At the HSE06 level, the (101) surface of RbNa2NiO2 (I4/mmm) (ending in half a plane of Rb over Na, from the bulk band edges) (remark: The ionisation energy lies outside the usual range, so it may be wrong) shows an ionization potential of 2.0 eV.
At the r²SCAN level, the (1 1 0) facet of CZGSe (I-4) (outermost layer CuZnSe2, subsurface CuGeSe2, from the bulk band edges) shows an ionization potential of 5.6 eV.
According to r²SCAN, the (0 1 0) facet of In1 Nb1 O6 Sr2 (P21/c) (outermost layer O, subsurface O, from the bulk band edges) has an ionization potential of 7.0 eV.
At the r²SCAN+U level, the (11-23) surface of SmFe3(BO3)4 (R32) (ending in O (out of BO) over half a plane of B, Sm, half a plane of O, O, O, half a plane of Fe, BO, 2 O, half a plane of O and Fe, from the bulk band edges) (remark: 4f levels left out) shows an ionization potential of 7.0 eV.
At the HSE06 level, the (0001) surface of FePtSbO6 (P-31c) (ending in half a plane of Fe over 3 O, from the bulk band edges) shows an ionization potential of 9.2 eV.
At the r²SCAN+U level, the (1 0 0) facet of Nb1 O4 V1 (I41md) (outermost layer O, subsurface NbVO2, from the bulk band edges) shows an ionization potential of 6.0 eV.
At the HSE06 level, the (2 0 -1) facet of Cr5 K1 S8 (C2/m) (outermost layer half a plane of K, subsurface CrS, from the bulk band edges) shows an ionization potential of 4.9 eV.
According to HSE06, the (110) surface of Ba2ZnSb2 (Ibam) (ending in Ba over Sb, from the bulk band edges) has an ionization potential of 2.7 eV.
At the r²SCAN+rVV10 level, the (0 1 1) facet of La1 Te3 Y1 (Cmcm) (outermost layer Te, subsurface Te and Te, from the bulk band edges) shows an ionization potential of 5.4 eV.
According to r²SCAN, the (001) surface of BaSrTi2O6 (P4/mmm) (ending in TiO2 over SrO, from the bulk band edges) has an ionization potential of 6.6 eV.
At the r²SCAN level, the (110) surface of TmPO4 (I41/amd) (ending in 2 O over TmP, from the bulk band edges) (remark: 4f levels left out) shows an ionization potential of 8.3 eV.
At the r²SCAN level, the (1 1 0) facet of zinc blende manganese(II) selenide (outermost layer MnSe, subsurface MnSe, from the bulk band edges) shows an ionization potential of 6.1 eV.
At the HSE06 level, the (10-11) facet of lithium nitrate (R-3c) (outermost layer half a plane of LiO2, subsurface NO, from the bulk band edges) shows an ionization potential of 8.8 eV.
At the r²SCAN+U level, the (0 0 1) facet of Dy1 Na1 Ni1 O6 W1 (P21) (outermost layer half a plane of Na2O2, subsurface 2 O, from the bulk band edges) (remark: 4f levels left out) shows an ionization potential of 5.2 eV.
According to r²SCAN+U, the (0 0 1) facet of Ni1 O5 Ti2 (Cmcm) (outermost layer O, subsurface TiO, from the bulk band edges) has an ionization potential of 6.4 eV.
According to HSE06, the (11-20) surface of ZnInAsTe (R3m) (ending in ZnInAsTe over ZnInAsTe, from the bulk band edges) has an ionization potential of 5.4 eV.
At the r²SCAN level, the (10-10) facet of Ba3 C3 Ir1 N3 (P63/m) (outermost layer N, subsurface Ba, from the bulk band edges) shows an ionization potential of 2.0 eV.
At the HSE06 level, the (100) surface of Rb2GeB4O9 (P21) (ending in O over O, from the bulk band edges) shows an ionization potential of 6.8 eV.
According to r²SCAN, the (1 2 0) facet of ordered Ba0.8Sr0.2F2 (I4/m) (outermost layer Ba4SrF10, subsurface Ba4SrF10, from the bulk band edges) has an ionization potential of 7.2 eV.
According to r²SCAN+rVV10, the (110) surface of C12H12CdN12 (P-1) (ending in H over H and N, from the bulk band edges) has an ionization potential of 6.5 eV.
According to HSE06, the (0 1 -1) facet of dimagnesium diborate (P-1) (outermost layer O, subsurface Mg, from the bulk band edges) has an ionization potential of 7.9 eV.
At the r²SCAN+U level, the (0 1 1) facet of Ni11 O13 Zn2 (Immm) (outermost layer half a plane of Zn, subsurface O, Ni, O, Ni, O, Ni, O and Zn, from the bulk band edges) shows an ionization potential of 5.3 eV.
According to HSE06, the (1 0 0) facet of Ruddlesden–Popper NaLaTiO4 (outermost layer NaLaTiO4, subsurface NaLaTiO4, from the bulk band edges) has an ionization potential of 5.8 eV.
At the HSE06 level, the (21-30) facet of wurtzite cadmium(II) telluride (outermost layer CdTe, subsurface CdTe, from the bulk band edges) shows an ionization potential of 5.7 eV. As measured, CdTe (F-43m) has an ionisation energy of 5.8 eV.
According to HSE06, the (1 0 0) facet of C10H8CdClN3O2 (P-1) (outermost layer half a plane of H, subsurface H, from the bulk band edges) has an ionization potential of 6.0 eV.
According to HSE06, the (100) surface of AgInGa4Te8 (C2) (ending in Te (out of GaTe2) over GaTe (out of GaTe2) and Te, from the bulk band edges) has an ionization potential of 5.5 eV.
At the r²SCAN level, the (0 1 1) facet of Al2 N2 O3 Si1 Sr1 (P212121) (outermost layer O, subsurface SrO, from the bulk band edges) shows an ionization potential of 5.7 eV.
According to r²SCAN, the (120) surface of Cu2FeSiS4 (Pmn21) (ending in CuS over FeS and CuS, from the bulk band edges) has an ionization potential of 5.1 eV.
According to r²SCAN+rVV10, the (1 1 4) facet of ordered Cd0.25Zn0.75Se (P-4m2) (outermost layer CdZn3Se4, subsurface CdZn3Se4, from the bulk band edges) has an ionization potential of 5.9 eV.
According to r²SCAN, the (1 0 0) facet of Ca1 Hf1 O5 Si1 (C2/c) (outermost layer O, subsurface O and CaHfSiO, from the bulk band edges) has an ionization potential of 7.3 eV.
At the HSE06 level, the (2 0 -1) facet of calcium metavanadate (C2/m) (outermost layer O, subsurface V, from the bulk band edges) shows an ionization potential of 9.7 eV.
According to r²SCAN, the (11-20) facet of Cl6 Nb1 O4 Pr3 (P63/m) (outermost layer Cl (out of OCl), subsurface Cl, Cl, Cl (out of PrCl), Pr (out of PrCl), Pr, O (out of OCl) and OCl, from the bulk band edges) (remark: 4f levels left out) has an ionization potential of 8.7 eV.